Computed values

Crystal & Case & Functional & Remark & Result \\
\hline
a-InGaZnO$_{4}$ (low density, 5.24 g/cc) & O atom (bonded to 1 In, 1 Ga and 1 Zn; 3.36 Å from the defect) at interstitial H (charge +1; as a hydroxyl; nearest metals Ga at 2.4 Å, Ga at 2.5 Å, Ga at 2.5 Å, Ga at 2.6 Å and Zn at 2.8 Å) & DFT-r2SCAN & not checked against measurements; a learned potential made the glass; without the cell's charged background, about 0.2 eV higher per unit of positive charge; with the core hole its sign may differ & initial-state ΔBE(O 1s) vs. the O mean in the defect-free film -0.01 eV; O 1s BE shift (initial state only, same atom, defective minus pristine) 0.50 eV \\
amorphous In-Ga-Zn-O (In:Ga:Zn = 5:1:6) & O vacancy (charge +1; the missing O was bonded to 2 In and 2 Zn; nearest metals In at 1.7 Å, In at 2.1 Å, Zn at 2.4 Å, Zn at 2.7 Å and Zn at 2.9 Å) & DFT-r2SCAN & not checked against measurements; a learned potential made the glass; it may ionize in a larger cell; this form is never the stable one in HSE06 & In, Ga and H hyperfine-induced ESR width (SD of the full spectrum about its centre) 330.0 mT; residual In, Ga and H hyperfine-induced ESR width without the dominant nucleus (SD of the full spectrum about its centre) 76.4 mT; spin-density participation ratio normalised to a cell of about 160 atoms 0.060 \\
anatase TiO2 with 4 Zr for Ti in 8 formula units & one quasi-random cell, stress-free & DFT (LDA) & the same calculation in r2SCAN+rVV10 missed its lab check; these methods wrongly put other TiO2 phases below rutile & E$_{rel}$ (rutile reference) -50.9 meV per formula unit \\
pristine β-Si$_{3}$N$_{4}$(10$\bar{1}$0) & surface N atom (bonded to 2 Si, and to Al of the adsorbate; level with the adsorbate-free surface's top heavy atom; one of 2 alike) beside reacted AlMe2Cl (split into CH3Al (on N), CH3 (on Si) and Cl (on Si)), coverage 0.76 per nm² & r2SCAN ΔSCF on r2SCAN+rVV10 geometries & its lab check passed, but had no case like this; other products may be lower & BE(N 1s) relative to E$_{vac}$ of the surface prior to adsorption (single-line experimental calibration) 402.56 eV; N 1s chemical shift referenced to the substrate's own N 1s line -0.95 eV; initial-state part of BE(N 1s) − BE(substrate N 1s) -1.05 eV; N 1s final-state shift vs. the substrate line 0.10 eV \\
freestanding rutile-type TiO$_{2}$ (P42/mnm) nanosheet with (001) faces and a thickness of 9 cation layers & bare & one-shot HSE06 on r2SCAN+rVV10 orbitals and geometries & not checked against measurements; the k-mesh can miss a band edge & VBM depth below the mean vacuum level of the two faces 6.80 eV \\
rock-salt magnesium oxide & Sb$_\text{Mg}$ defect, charge +3, no free-carrier scattering, 1e20 defects/cm³ & r2SCAN + T-matrix and Boltzmann transport & this method missed its lab check on dopants that give free carriers; the defect's scattering is probably a little low & decrease in the lattice contribution to the thermal conductivity at 300 K 33 %; 1/κ$_{defective}$ − 1/κ$_{pristine}$ at 300 K 9.0 m K/kW \\
monoclinic (P21/c) ZrO2 with Mg on 6.25% of the cation sites and compensating vacancies on 3.12% of the O sites & clamped to the polar phase's (001) plane at 0% biaxial strain, in its own lowest orientation, one quasi-random Zr30Mg2O62 cell & r2SCAN+rVV10 & not checked against measurements & min(a$_{pc}$, b$_{pc}$, c$_{pc}$) 5.067 Å; intermediate edge length of the pseudocubic cell 5.239 Å; long-axis lattice parameter of the pseudocubic cell 5.300 Å \\
otherwise H-covered (000$\bar{1}$) surface of 4H-SiC & reaction SiH3CH3(g) → SiH2CH3* + H* (dissociative adsorption) at two neighbouring top atoms (bare C and bare C), 0.98 nm² cell & HSE06-D3(BJ)//r2SCAN+rVV10 & r2SCAN+rVV10 missed its lab check on barriers; a spin crossing wasn't calculated; its electronic state is in doubt & surface reaction barrier from the adsorbed reactant, E$_{act}$ 0.33 eV; relative energy of the transition state (zero = separated reactants) -0.13 eV; energy barrier of the reverse step 4.56 eV; overall energy barrier (largest rise from any state to a later one) 0.33 eV \\
bare ($\bar{1}$11)-oriented monoclinic ZrO$_{2}$ surface & ordered monolayer of the phosphonic acid C18H39O3P (R-PO(OH)2 → RPO3H* + H*, R = octadecyl, H* on a surface anion) & rev-vdW-DF2 & not checked against measurements; a small difference, which magnifies errors; at one density or more, a proton has passed between the heads, so the equation gives their average form; at one density or more, protons moved, so the layer isn't quite the equation's product & ΔE$_{rxn}$ per additional molecule for a coverage change from 2.25 to 4.51 nm⁻² (exothermic if negative) -3.1 eV \\
gas-phase silylation Ir(EtCp)(cod) + SiH4 → Ir(SiH3)(cod) + EtCpH & EtCpH: 1-ethylcyclopentadiene, cod: 1,5-cyclooctadiene & transition-state theory with Eckart tunneling on r2SCAN-D4//ωB97X-D3(BJ) & not checked against measurements & decadic logarithm of the reaction rate constant in cm³ per molecule per second at 100 °C in the high-pressure limit -32.3; decadic logarithm of the reaction rate constant in cm³ per molecule per second at 200 °C in the high-pressure limit -26.8; decadic logarithm of the reaction rate constant in cm³ per molecule per second at 300 °C in the high-pressure limit -23.9; decadic logarithm of the reaction rate constant in cm³ per molecule per second at 400 °C in the high-pressure limit -22.3 \\
the gas-phase reaction GeH3(iPr) → GeH3 + iPr & - & a collision-limit estimate on ωB97M(2)//PBE0-D3(BJ) & not checked against measurements & log10 of the upper limit to the high-pressure-limit rate constant (s⁻¹) at 200 °C -14.7; log10 of the upper limit to the high-pressure-limit rate constant (s⁻¹) at 300 °C -8.8; log10 of the upper limit to the high-pressure-limit rate constant (s⁻¹) at 400 °C -4.7 \\
reaction Mo((CH3)3CN)2* → Mo((CH3)3CN)* + (CH3)3CN* on Si-terminated hexagonal MoSi2(10-11) & - & harmonic transition-state theory on RPBE//rev-vdW-DF2 & - & log10 of the forward rate constant in s⁻¹ at 200 °C 9.2; log10 of the forward rate constant in s⁻¹ at 300 °C 9.9; log10 of the forward rate constant in s⁻¹ at 400 °C 10.4; log10 of the reverse reaction rate per site in s⁻¹ at unit coverages and 300 °C 5.7 \\